Computed values

r2SCAN run on tetragonal HfZr2Pt intermetallic [P4/mmm, tetragonal] finished: platinum electric field gradient (Vzz) = -21.4 ×10²¹ V/m², (Vxx − Vyy)/Vzz at the Pt site = 0.00
r2SCAN run on CaPt2Ga5 [Immm] finished: platinum electric field gradient (Vzz) = 8.67 ×10²¹ V/m², (Vxx − Vyy)/Vzz at the Pt site = 0.35
r2SCAN run on orthorhombic YTi2Pt2In3 intermetallic [Amm2, orthorhombic] finished: platinum electric field gradient (Vzz) = 14.9 ×10²¹ V/m², (Vxx − Vyy)/Vzz at the Pt site = 0.21
r2SCAN+rVV10 run on orthorhombic AuScSnSe3 (gold scandium tin selenide) [Pnma, orthorhombic] finished: gold electric field gradient (Vzz) = -40.5 ×10²¹ V/m², (Vxx − Vyy)/Vzz at the Au site = 0.07, Au quadrupolar coupling constant CQ (absolute value) = 536 MHz, position of the highest-frequency peak in the gold NQR spectrum = 268 MHz
r2SCAN run on Ca2IrZn3 [R-3m] finished: iridium electric field gradient (Vzz) = -2.41 ×10²¹ V/m², (Vxx − Vyy)/Vzz at the Ir site = 0.00
r2SCAN run on tetragonal HfPdPt intermetallic [I4mm, tetragonal] finished: platinum electric field gradient (Vzz) = -26.4 ×10²¹ V/m², (Vxx − Vyy)/Vzz at the Pt site = 0.00
r2SCAN run on rhombohedral Mg4Pt2Au intermetallic [R-3m, rhombohedral] finished: gold electric field gradient (Vzz) = 2.19 ×10²¹ V/m², (Vxx − Vyy)/Vzz at the Au site = 0.00, Au quadrupolar coupling constant CQ (absolute value) = 28.9 MHz, position of the highest-frequency peak in the gold NQR spectrum = 14.5 MHz
r2SCAN run on monoclinic La2AuGe2 (lanthanum gold germanide) [C2/m, monoclinic] finished: gold electric field gradient (Vzz) = 35.9 ×10²¹ V/m², (Vxx − Vyy)/Vzz at the Au site = 0.09, Au quadrupolar coupling constant CQ (absolute value) = 475 MHz, position of the highest-frequency peak in the gold NQR spectrum = 238 MHz
r2SCAN run on FeSi-type OsSi [P213] finished: osmium electric field gradient (Vzz) = 24.6 ×10²¹ V/m², (Vxx − Vyy)/Vzz at the Os site = 0.00, Os quadrupolar coupling constant CQ (absolute value) = 511 MHz, position of the highest-frequency peak in the osmium NQR spectrum = 256 MHz
r2SCAN run on tetragonal Hf4AgAu intermetallic [P4/mmm, tetragonal] finished: gold electric field gradient (Vzz) = -22.7 ×10²¹ V/m², (Vxx − Vyy)/Vzz at the Au site = 0.00, Au quadrupolar coupling constant CQ (absolute value) = 300 MHz, position of the highest-frequency peak in the gold NQR spectrum = 150 MHz
r2SCAN run on monoclinic Y2Pt2In3 intermetallic [C2/m, monoclinic] finished: platinum electric field gradient (Vzz) = 6.68 ×10²¹ V/m², (Vxx − Vyy)/Vzz at the Pt site = 0.67
r2SCAN run on hexagonal Mg4RhPtSn2 intermetallic [P-6m2, hexagonal] finished: platinum electric field gradient (Vzz) = 3.14 ×10²¹ V/m², (Vxx − Vyy)/Vzz at the Pt site = 0.00
r2SCAN run on tetragonal YPdAuSi2 (yttrium palladium gold silicide) [I-4m2, tetragonal] finished: palladium electric field gradient (Vzz) = -0.75 ×10²¹ V/m², Pd quadrupolar coupling constant CQ (absolute value) = 12.0 MHz, position of the highest-frequency peak in the palladium NQR spectrum = 3.61 MHz
r2SCAN run on tetragonal SrRhIrSi2 (strontium rhodium iridium silicide) [I-4m2, tetragonal] finished: rhodium electric field gradient (Vzz) = -0.71 ×10²¹ V/m²
r2SCAN run on tetragonal Au2Zn2In intermetallic [P4/mbm, tetragonal] finished: gold electric field gradient (Vzz) = -14.8 ×10²¹ V/m², (Vxx − Vyy)/Vzz at the Au site = 0.98, Au quadrupolar coupling constant CQ (absolute value) = 196 MHz, position of the highest-frequency peak in the gold NQR spectrum = 112 MHz
r2SCAN run on CaIr3Sn2 [P6/mmm] finished: iridium electric field gradient (Vzz) = 9.32 ×10²¹ V/m², (Vxx − Vyy)/Vzz at the Ir site = 0.18
r2SCAN run on Ba5Os2O9Br2 [P63/mmc] finished: osmium electric field gradient (Vzz) = 3.83 ×10²¹ V/m², (Vxx − Vyy)/Vzz at the Os site = 0.05, Os quadrupolar coupling constant CQ (absolute value) = 79.6 MHz, position of the highest-frequency peak in the osmium NQR spectrum = 39.8 MHz, bromine electric field gradient (Vzz) = -0.027 ×10²¹ V/m², (Vxx − Vyy)/Vzz at the Br site = 0.34
r2SCAN+rVV10 run on BaAuVTe3 [P21/m] finished: gold electric field gradient (Vzz) = -15.8 ×10²¹ V/m², (Vxx − Vyy)/Vzz at the Au site = 0.31
r2SCAN run on rhombohedral La3Ni8Au intermetallic [R3m, rhombohedral] finished: gold electric field gradient (Vzz) = -2.33 ×10²¹ V/m², (Vxx − Vyy)/Vzz at the Au site = 0.00, Au quadrupolar coupling constant CQ (absolute value) = 30.8 MHz, position of the highest-frequency peak in the gold NQR spectrum = 15.4 MHz
r2SCAN run on TiNiSi-type LaPtSn [Pnma, orthorhombic] finished: platinum electric field gradient (Vzz) = 11.2 ×10²¹ V/m², (Vxx − Vyy)/Vzz at the Pt site = 0.57
r2SCAN run on NaBa3Os2O9 [P63/mmc] finished: osmium electric field gradient (Vzz) = -5.38 ×10²¹ V/m², (Vxx − Vyy)/Vzz at the Os site = 0.00
r2SCAN run on Ca2Au2Al3 [C2/m] finished: gold electric field gradient (Vzz) = -10.9 ×10²¹ V/m², (Vxx − Vyy)/Vzz at the Au site = 0.33
r2SCAN run on orthorhombic HfPtGa2 intermetallic [Cmcm, orthorhombic] finished: hafnium electric field gradient (Vzz) = -12.0 ×10²¹ V/m², (Vxx − Vyy)/Vzz at the Hf site = 0.60, Hf quadrupolar coupling constant CQ (absolute value) = 975 MHz, position of the highest-frequency peak in the hafnium NQR spectrum = 201 MHz, platinum electric field gradient (Vzz) = 15.1 ×10²¹ V/m², (Vxx − Vyy)/Vzz at the Pt site = 0.24
r2SCAN run on tetragonal Rh4AuIn5 intermetallic [P4/mmm, tetragonal] finished: gold electric field gradient (Vzz) = 6.78 ×10²¹ V/m², (Vxx − Vyy)/Vzz at the Au site = 0.00, Au quadrupolar coupling constant CQ (absolute value) = 89.7 MHz, position of the highest-frequency peak in the gold NQR spectrum = 44.9 MHz
r2SCAN run on tetragonal HfIrPdGa intermetallic [I-4m2, tetragonal] finished: hafnium electric field gradient (Vzz) = -7.23 ×10²¹ V/m², Hf quadrupolar coupling constant CQ (absolute value) = 589 MHz, position of the highest-frequency peak in the hafnium NQR spectrum = 126 MHz, iridium electric field gradient (Vzz) = -12.7 ×10²¹ V/m², (Vxx − Vyy)/Vzz at the Ir site = 0.00
r2SCAN run on rhombohedral La3Rh2 intermetallic [R-3, rhombohedral] finished: rhodium electric field gradient (Vzz) = -6.99 ×10²¹ V/m², (Vxx − Vyy)/Vzz at the Rh site = 0.77
r2SCAN run on tetragonal HfCuAu intermetallic [I4mm, tetragonal] finished: hafnium electric field gradient (Vzz) = 2.80 ×10²¹ V/m², Hf quadrupolar coupling constant CQ (absolute value) = 228 MHz, position of the highest-frequency peak in the hafnium NQR spectrum = 48.9 MHz
r2SCAN run on MoPd5Au4 [P4/mmm] finished: molybdenum electric field gradient (Vzz) = 2.20 ×10²¹ V/m², Mo quadrupolar coupling constant CQ (absolute value) = 1.17 MHz
r2SCAN+rVV10 run on tetragonal Rb2HgI2F2 [I4/mmm, tetragonal] finished: mercury electric field gradient (Vzz) = -22.4 ×10²¹ V/m², (Vxx − Vyy)/Vzz at the Hg site = 0.00
r2SCAN run on Ag4Au4Sb [I4/mmm] finished: gold electric field gradient (Vzz) = -2.70 ×10²¹ V/m², (Vxx − Vyy)/Vzz at the Au site = 0.37, Au quadrupolar coupling constant CQ (absolute value) = 35.8 MHz, position of the highest-frequency peak in the gold NQR spectrum = 18.3 MHz
r2SCAN run on Tc3Ir [P63/mmc] finished: iridium electric field gradient (Vzz) = -5.83 ×10²¹ V/m², (Vxx − Vyy)/Vzz at the Ir site = 0.00
r2SCAN run on HfPtAl5 [P4/mmm] finished: platinum electric field gradient (Vzz) = 10.8 ×10²¹ V/m², (Vxx − Vyy)/Vzz at the Pt site = 0.00